Simulation summary

PtY2Si3 (P6/mmm, no. 191)
functional: HSE06
electronic DOS in a window of about ±0.4 eV centered on the Fermi energy: 0.264 states/eV per atom

γ-CuBe, silicon substitutional on beryllium (SiBe), 1-in-16 replacement
functional: PBEsol+SOC
electronic DOS in a window of about ±0.4 eV centered on the Fermi energy: 0.247 states/eV per atom

6H-FeBaO3 (P63/mmc, no. 194), neutral barium vacancy (VBa) (site 1 of 2), 30 atoms/cell
functional: LDA
electronic DOS in a window of about ±0.4 eV centered on the Fermi energy: 0.406 states/eV per atom
spin polarisation in the vicinity of the Fermi level: -0.93 %
total spin magnetic moment of the cell: 21.12 Bohr magnetons
largest on-site spin moment: 3.481 Bohr magnetons

In4Ir4Ba3 (I-42m, no. 121)
functional: MS0
electronic DOS in a window of about ±0.4 eV centered on the Fermi energy: 0.692 states/eV per atom